First-principles data

| Compound | Space group | Theory | Average DOS within approximately ±0.2 eV of the Fermi level [states/eV per atom] |
|---|---|---|---|
| CSi4 | Imma | r²SCAN | 0.067 |